GGA-PBEsol predicts that boron incorporated on the nitrogen sublattice (site 2 of 5) in rhombohedral Hf3ZrTiN5 (hafnium zirconium titanium nitride) (R3m) (1 in every 20 substituted) has an energy of substitution of 2.37 eV. GGA-PBEsol gives the (010) surface of In5Se (Cm) (5.8 Å film) a workfunction of 4.03 eV. GGA-PBEsol predicts that rhenium incorporated on the cobalt sublattice in L12-ordered Pt3Co (1 in every 8 substituted) has a near-Fermi-level density of states (DOS, window half-width ≈ 0.4 eV) of 1.313 states/eV per atom, a DOS spin polarization near E_F of -41.09 %, a M_tot per cell of 19.85 μ_B and a maximum spin magnetic moment on a single atom of 2.052 μ_B. HISS+SOC gives the (100) surface of tetragonal RuCs2O2Cl4 (I4/mmm) (film 14.5 angstroms in thickness) a calculated E_g^dir of 3.741 eV. PET-OMAD-S (machine-learned potential) predicts that gallium incorporated on the aluminum sublattice in tetragonal intermetallic FeCu2Al4 (I4/mmm) (1 in every 20 substituted) has an energy of substitution of 0.21 eV. HSE gives hafnium incorporated on the nickel sublattice in gamma-Ni2SiO4 (1 in every 8 substituted) a calculated energy separation between the highest filled and lowest empty states of 0.000 eV, a M_tot per cell of 12 μ_B and a maximum spin magnetic moment on a single atom of 1.729 μ_B. GGA-PBEsol gives a neutral zirconium vacancy (next to 8 In, 1 Mg and 3 Zr) in triclinic intermetallic MgZr5In6 (P-1) (24-atom supercell, referenced to the pure elements) a formation energy of 1.32 eV. GGA-PBEsol gives a neutral germanium-on-silicon antisite defect in monoclinic Al2GeSiO7 (Cc) (44-atom supercell, referenced to the pure elements) (remark: doubtful: the cell isn't fully relaxed) a formation energy of 3.50 eV. HSE predicts that a neutral zinc-on-cadmium antisite defect (next to 4 Se) in trigonal ZnCdSSe (P3m1) (cell size N_atoms = 48) has a mean outward displacement of first-shell atoms from the defect site of -0.146 Å and a largest host-atom relaxation distance of 0.177 Å. HSE gives tetragonal Cu4MnSe4 (copper manganese selenide) (I-42m) a calculated bandgap energy of 0.00 eV. HSE gives hexagonal BaAl3GaO7 (barium aluminum gallium oxide) (P6_3) an atomic volume of 11.9 Å3/atom. GGA-PBEsol gives niobium incorporated on the bismuth sublattice in rhombohedral FeBiO3 (R3c) (1 in every 8 substituted) (remark: doubtful: the moment doesn't fit the electron count, so bands are partly filled on this k-mesh) a calculated widest band gap in the vicinity of the Fermi level of 0.795 eV and a calculated energy separation between the highest filled and lowest empty states of 0.000 eV. r²SCAN gives orthorhombic intermetallic Cu3ZnAl2 (Imma) a lattice parameter along the a axis of 4.165 Å, a lattice constant b of 5.841 Å and a c of 12.53 Å. r²SCAN predicts that sodium incorporated on the lanthanum sublattice in 3R-CuLaO2 (1 in every 8 substituted) has a lattice parameter along the a axis of 3.830 Å, a c of 17.02 Å, a mean dopant–neighbour distance over the 6 closest atoms of 2.572 Å and a relative change in volume per atom of -0.399 %. HSE predicts that MgPtIn (F-43m) has a calculated bandgap energy of 0.00 eV. GGA-PBEsol gives the (110) surface of Heusler AlPd2Sc (Fm-3m) (film 4.5 angstroms in thickness) a near-Fermi-level density of states (DOS, window half-width ≈ 0.2 eV) of 0.608 states/eV per atom. HSE predicts that silicon incorporated on the magnesium sublattice in spinel VMg2O4 (1 in every 8 substituted) has an energy of substitution of 0.17 eV. HSE gives lanthanum incorporated on the yttrium sublattice in rhombohedral intermetallic YSc2Pd4Zn (R-3m) (1 in every 4 substituted) a near-Fermi-level density of states (DOS, window half-width ≈ 0.4 eV) of 0.504 states/eV per atom. revM06 predicts that Ce substituting for La in BaLa2ZnS5 (I4/mcm) (1 in 8) has a M_tot per cell of 1 μ_B and a maximum spin magnetic moment on a single atom of 1.010 μ_B. r²SCAN predicts that palladium incorporated on the niobium sublattice in A15 PtNb3 (1 in every 24 substituted) has an energy of substitution of -0.13 eV. HSE predicts that tungsten incorporated on the palladium sublattice in cubic intermetallic PdAl2 (Fm-3m) (1 in every 16 substituted) (remark: doubtful: it includes the strain energy of another functional's geometry) has an energy of substitution of 4.50 eV. r²SCAN gives a (101)-oriented film of ScAgAs2 (scandium silver arsenide) (approximately 11 Å thick, indexed in the ordered unit cell, with Pd on the outermost Ag sites) a near-Fermi-level density of states (DOS, window half-width ≈ 0.2 eV) of 0.415 states/eV per atom. GGA-PBEsol predicts that a neutral Pt-on-Y antisite in Y2PtPd5 (Pbam) (32-atom cell) has a near-Fermi-level density of states (DOS, window half-width ≈ 0.4 eV) of 0.697 states/eV per atom. PET-OMat-S+D3(BJ) (machine-learned potential) gives monoclinic In4AsP3S8Se8 (C2) a B_0 of 22 GPa.